DFT results

We ran PBEsol on the (001) surface of V2Pd5 [C2/c] (10.4 Å film) and found that its total magnetic moment per atom is 0.2 Bohr magnetons per atom. We ran PBEsol on MgNiTb(001) [Cmcm] (film 7.9 angstroms in thickness) and found that its density of states within about 0.2 eV of the Fermi energy is 2.979 states/eV per atom, its spin polarization near E_F is -72.67 % and its largest single-site spin moment (m_max) is 5.893 μB. When YWAs3 [P21/m] is calculated with r²SCAN, the ΔE_f is -0.3 eV per atom. We ran vdW-DF2 on a (110) film of Ni5V (t_film ≈ 9 Å, surface ∥ parent {311}_cubic) and found that its density of states within about 0.2 eV of the Fermi energy is 0.997 states/eV per atom. When Al5AsGaP5 [Pm] is calculated with GW (G0W0 from HSE06), the calculated largest energy gap near the Fermi level is 2.350 eV and the calculated E_gap (HOMO-LUMO) is 2.350 eV. When substitutional strontium on the barium site in C14 Laves phase BaMg2 (1-in-12 replacement) is calculated with optB88-vdW (remark: doubtful: it includes the strain energy of another functional's geometry), the substitutional energy is 0.0 eV. We ran PBEsol on CuFe2Rh3 [P-3m1] and found that its density of states within about 0.4 eV of the Fermi energy is 0.994 states/eV per atom, its spin polarization near E_F is 17.67 %, its G_Hill is 68.86 GPa, its aggregate Young's modulus Y (VRH) is 187.1 GPa, its elastic stiffness constant C11 is 353.9 GPa and its elastic stiffness constant C12 is 171.7 GPa. We ran r²SCAN on Ru substituting for Mg in chalcopyrite MgSiP2 [I-42d] (1 in 10) and found that its lattice constant a is 5.672 Å, its c is 10.20 Å, its ⟨d⟩ from the doped site to its 4 NNs is 2.344 Å and its relative change in volume per atom is -1.273 %. When the (001) surface of Ba3SiO [Pnma] (7.4 Å film) is calculated with r²SCAN, the E_surf is 0.4 J m-2. We ran TM on Zr3Nb2Sn3 [P63/mcm] and found that its density of states within about 0.4 eV of the Fermi energy is 0.690 states/eV per atom. When substitutional cesium on the barium site in BaC2 [C2/c] (doped with 25% cesium) is calculated with HSE06, the calculated largest energy gap near the Fermi level is 2.877 eV, the calculated E_gap (HOMO-LUMO) is 0.067 eV, the net spin magnetic moment per cell is 1 μB and the largest single-site spin moment (m_max) is 0.106 μB. We ran MACE-MPA-0 (machine-learned potential) on the (001) surface of Ag2SeO4 [Fddd] (9.4 Å film) and found that its E_surf is 0.3 J m-2. We ran TM on BPd4Pt2 [Fddd] and found that its density of states within about 0.4 eV of the Fermi energy is 0.997 states/eV per atom. We ran HSE06 on a (110) film of HfMn3Ta2 (thickness ~9 Å, Re replacing the outermost Mn atoms) and found that its vacuum work function is 5.0 eV. When a neutral Cr-on-Te antisite in CrNi3Te4 [P-43m] (32-atom cell) is calculated with PBEsol+DMFT, the largest long-lived d-shell local moment in the paramagnetic state is 4.640 μB and the largest instantaneous d-shell magnetic moment is 4.684 μB. When substitutional arsenic on the silicon site in HfPdSi [Pnma] (1-in-8 replacement) is calculated with GAM, the substitutional energy is 1.3 eV. We ran HSE06 on neutral antisite sulfur on the nickel sublattice (site 1 of 2) in GaNi2S3 [Cc] (36-atom simulation cell, with respect to the elemental phases) (remark: doubtful: it includes the strain energy of another functional's geometry) and found that its formation energy E_f is 1.2 eV. We ran PBEsol on Al5Ir4Nb [P4/mmm] and found that its density of states within about 0.2 eV of the Fermi energy is 0.257 states/eV per atom. We ran r²SCAN on Pt2ScSi2 [P4/nmm] and found that its atomic volume is 16 Å^3/atom. When neutral antisite palladium on the gallium sublattice in GaMgPd2Sr [I-4m2] (25 atoms per supercell) is calculated with HSE06, the density of states within about 0.4 eV of the Fermi energy is 0.351 states/eV per atom. We ran r²SCAN on MgCoNi2N [P2/m] and found that its lattice constant a is 3.726 Å, its b-axis lattice constant is 3.811 Å and its c is 3.811 Å. When Fe2AsPSe2 [P21] is calculated with PBEsol, the ΔE_f is -0.5 eV per atom. We ran rVV10 on a sheet of CoTe [P4/nmm] (2-layer-thick film) and found that its cleavage energy is 0.6 J m-2. When Hf2Ta3WSn2 [Pm] is calculated with r²SCAN (remark: doubtful: it includes the strain energy of another functional's geometry), the mixing enthalpy with respect to P21/m HfW2Sn and P21/m HfTa2Sn is -27.85 meV per atom.